DFT results

low-density amorphous structure of InGaZnO4 at 5.53 grams per cubic centimetre, O atom (neighbours Ga at 1.83 Å (which has 4 O), Zn at 1.91 Å (4 O), In at 2.13 Å (5 O); 3.3 Å from the defect) at an O vacancy holding one H (charge -1; as H on metal; the missing O was bonded to 1 Ga and 2 Zn; nearest metals Ga at 1.6 Å, Zn at 2.4 Å, Zn at 2.8 Å, Zn at 3.3 Å and Ga at 3.3 Å) by LAK ΔSCF on r²SCAN geometries (remark: not checked against measurements; a learned potential made the glass; metals trap two of the electrons, and in HSE06 such forms are almost never as stable as charge +1; without the cell's charged background, about 0.2 eV higher per unit of positive charge) → O 1s core-level binding energy shift relative to the O average in the defect-free film -0.54 eV